Crystal	Space group	Case	Method	Remark	Ionization potential [eV]
Au4Si	-	(110) film, about 8 Å thick, with Cu for the outermost Au	DFT-PBEsol	-	4.93
H6KRhSr	F-43m, cubic	(110)-oriented surface, 10.8 Å film	mBEEF	-	5.38
Se10Sn2Ti2Zr	-	nanosheet	DFT-HSE06	-	6.21
GeI2La2	R-3m, rhombohedral	nanosheet, 2 layers	rVV10	-	4.95
palladium(II) selenite (PdSeO3)	-	substitutional hydrogen on the oxygen site (H_O) (3-fold site) in a sheet, 1 in 18	DFT-HSE06	doubtful: it relaxed to a cell whose proportions differ from the given one's by over 8%	5.77
alpha-lead(IV) oxide	-	(010)-oriented surface, 14.8 Å film	DFT-r2SCAN	-	7.59
Ga5P2AsSb2	Imm2	(010) surface, 8.1 Å film	DFT-PBEsol	-	4.64
AuCl2K	P63/mmc, hexagonal	(11-20)-oriented surface, 12.4 Å film	DFT-PBEsol	-	5.90
ordered Ga0.8Al0.2Sb	I-4, tetragonal	(100)-oriented surface, 14.5 Å film	DFT-r2SCAN	-	4.96
Al3As2Sb	P63mc	(10-10) surface, 7.1 Å film	HSE12s	-	5.25
HfO6SiSn2	R3, rhombohedral	nanosheet, 3 layers	HSEsol	doubtful	5.09
Cd2OSe	Cmc21, orthorhombic	(110)-oriented surface, 7.2 Å film	HSEsol	doubtful: this k-mesh is coarse for a metal	6.48
manganese disulphide (MnS2)	P-3m1, trigonal	nanosheet, 1 layer	DFT (LDA)	-	5.76
BaO3Pd	C2/m, monoclinic	(010)-oriented surface, 11.3 Å film	DFT-PBEsol	-	4.83
ordered Mg0.5Zn0.5S0.5Se0.5	P63mc, hexagonal	(10-10)-oriented surface, 6.9 Å film	DFT-HSE06	-	6.60
BeHgS2	Pmn21, orthorhombic	(100)-oriented surface, 7.4 Å film	DFT-r2SCAN	-	6.37
layered LiO2Rh	-	(11-20)-oriented surface, 6.1 Å film	DFT-r2SCAN	-	4.43
LiCNS	Pnma	(010) surface, 3.6 Å film	N12-SX	-	7.20
Sn2O3	-	sheet	DFT-r2SCAN	-	5.62
monoclinic NaSbS2	C2/c	(001) surface, 11.3 Å film	DFT-r2SCAN	-	4.93
ErSF	P4/nmm	(100) surface, 3.7 Å film	DFT-PBEsol	not the ground state	6.17
YS2	P21/c	(001) surface, 3.9 Å film	DFT-HSE06	-	6.94
BiGaO3	P21/c, monoclinic	(001)-oriented surface, 3.8 Å film	DFT-r2SCAN	-	6.17
GeSi2	I41/amd	(101) surface, 15.2 Å film, hydrogen-capped	r2SCAN+rVV10	-	4.65
Ge3SeTe2	P3m1, trigonal	(11-20)-oriented surface, 4.1 Å film	DFT-HSE06	-	5.23
CuScSrTe3	P21/m, monoclinic	(010)-oriented surface, 8.4 Å film	MS1	-	4.84
AuTlBr4	C2/m	sheet, 4 layers	DFT-HSE06	-	7.27
FLa2NSe	C2/m, monoclinic	(110)-oriented surface, 11.4 Å film	DFT-HSE06	-	5.09
BaNa2Se4Si	I-42m, tetragonal	(100)-oriented surface, 11.1 Å film	DFT-HSE06	-	6.28
ScSe3Si	R-3, rhombohedral	nanosheet, 1 layer	HSE06+D3(BJ)	-	6.78
Pb3SnSe4	-	(110) film, about 12 Å thick ({100} on the underlying cubic axes), with Ge for the outermost Sn	DFT-HSE06	-	4.61
ZnGeN2	I-42d	(110) surface, 9.6 Å film	DFT-r2SCAN	-	6.01